crystal & symmetry & case & method & remark & result & experiment \\
\hline
InB$_{4}$NP$_{4}$ & R3m & - & HSE06 & - & theoretical electronic band gap 0.00 eV & - \\
Bi$_{5}$SbS$_{4}$Te$_{5}$ & P3m1 & +2% biaxial strain in (0001), no Poisson relaxation & LDA & - & theoretical electronic band gap 0.15 eV & - \\
C$_{3}$H$_{7}$PO$_{2}$ & P$\bar{1}$ & - & r2SCAN+D3(BJ) & - & enthalpy of formation -0.38 eV/atom & - \\
La4Zn3Cu & Pmm2 & - & optB88-vdW & doubtful: it includes the strain energy of another functional's geometry & enthalpy of formation -0.24 eV/atom & - \\
Bi$_{8}$Te$_{3}$ & R$\bar{3}$m & uniaxial strain ε = -2% along [0001] & r2SCAN+D3(BJ) & - & a-axis length 4.503 Å; c-axis length 65.27 Å; density ρ 8.929 g cm⁻³; mean nearest-neighbor separation 3.084 Å; distance from tellurium to the closest atom in its first coordination shell 3.084 Å; d$_{max}$ from Te to its first coordination shell 3.254 Å & - \\
Rb3TaTe4 & I-43m & +2.4% biaxial strain in the (001) plane & HSE06 & - & theoretical electronic band gap 2.10 eV & - \\
Au$_{4}$B & R$\bar{3}$m & - & PET-OMAD-S (machine-learned potential) & - & second-order elastic constant C$_{44}$ 27.44 GPa; isotropic Poisson ratio (VRH) 0.425; longitudinal sound speed in the polycrystalline material 3.281 km s⁻¹; polycrystalline shear wave velocity 1.184 km s⁻¹; elastic-constant Debye temperature T$_{D}$ 160.0 K & - \\
Ta$_{3}$Ni & Pm$\bar{3}$n & - & SevenNet-0 (machine-learned potential) & without LO-TO splitting & top zone-centre optical mode 200 cm^-1 & - \\
PdGeS$_{2}$Se & C2/m & biaxial ε$_{∥}$ = +1.5%, (010) plane & revTPSS & - & theoretical electronic band gap 1.19 eV & - \\
Sr$_{2}$ScNbO$_{6}$ & P4/mcc & - & PBEsol & doubtful & orientationally averaged effective hole mass (harmonic average) 0.782 m_0 & - \\
TiSi$_{3}$NbC$_{5}$ & P3m1 & uniaxial strain ε = +0.5% along [0001] & GAM & - & DOS near E$_{F}$ (about ±0.2 eV) 0.300 states/eV per atom; elastic strain energy 0.214 meV atom⁻¹; longitudinal stress in uniaxial tension (+) or compression (−) 1.688 GPa & - \\
CoAu$_{2}$CuIn$_{2}$ & P3m1 & - & PBEsol & - & density ρ 12.78 g cm⁻³; mean nearest-neighbor separation 2.643 Å; a-axis length 4.473 Å; c-axis length 5.592 Å; Co-site bond length averaged over the 11 nearest neighbours 2.814 Å & - \\
VCdBr$_{4}$ & C2/m & up-up-down magnetic order & rVV10 & - & maximum local spin moment 2.477 Bohr magnetons; total energy difference ΔE relative to the FM-initialised state -7.239 meV per V atom & - \\
Cs3Ag2I & P4/mmm & -1.5% uniaxial strain along [100] & PBEsol & - & elastic strain energy 0.485 meV atom⁻¹; longitudinal stress in uniaxial tension (+) or compression (−) -0.223 GPa & - \\
ordered PbSnS$_{1.5}$Te$_{0.5}$ & Pmm2 & -3.6% uniaxial deformation along [100], cell otherwise fixed & PBEsol & - & elastic strain energy 10.11 meV atom⁻¹; longitudinal stress in uniaxial tension (+) or compression (−) -3.409 GPa & - \\
Cr$_{2}$CdC & Cm & up-up-down magnetic order & LDA & - & DOS near E$_{F}$ (about ±0.4 eV) 0.855 states/eV per atom; E − E(FM start) 0.000 meV per Cr atom & - \\
GeSe$_{2}$ & P4$_{1}$2$_{1}$2 & +3% [100]/[001] shear strain & PBEsol & - & absorption edge at α = 10 μm⁻¹ 1.667 eV; reflectivity at 589 nm 41.27 %; index of refraction at 589 nm 3.799; imaginary part of the refractive index at 589 nm 1.687; index of refraction at 193 nm 1.825; imaginary part of the refractive index at 193 nm 2.013 & unstrained GeSe2 (phase not stated): refractive index = 2.65 (at 589 nm, least principal value) \\
IBr$_{3}$ & P$\bar{1}$ & at 3 GPa & r2SCAN+D3(BJ) & doubtful & CBM effective mass 0.28 m_0 & - \\
ordered YSc$_{0.5}$Al$_{0.5}$N$_{2}$ & C2/m & uniaxial strain ε = +1% along [010] & PET-MAD-S 1.6 (machine-learned potential) & - & V/N 12.3 Å³/atom & - \\
AcOH & R$\bar{3}$m & - & r2SCAN & - & V/N 17.7 Å³/atom & - \\
Rb$_{2}$CoF$_{4}$ & I4/mmm & spins antiparallel between neighbouring (001) planes & PBEsol & - & V/N 16.4 Å³/atom & - \\
ScAgGa & P$\bar{6}$2m & - & PET-OMat-S (machine-learned potential) & - & softest optical mode frequency at q = 0 (negative if unstable) 78.21 cm^-1 & - \\
Cd2Sn2HgTe5 & P-1 & P-1 order with 44% unlike pairs & PET-OMAD-S (machine-learned potential) & - & energy relative to the C2/m ordering 0.021 meV atom⁻¹ & - \\
HfSnS$_{4}$ & C2/m & biaxial ε$_{∥}$ = +1.5%, (100) plane & rev-vdW-DF2 & - & V/N 23.1 Å³/atom & - \\